Calculated properties

crystal	symmetry	theory	result
ScNiB2	Cmcm	r2SCAN	G-modulus 158 GPa; Young modulus 377 GPa
trigonal CsSc3Zr2N6	P-3m1, no. 164	PBEsol	magnetic moment 0.0 Bohr magnetons per atom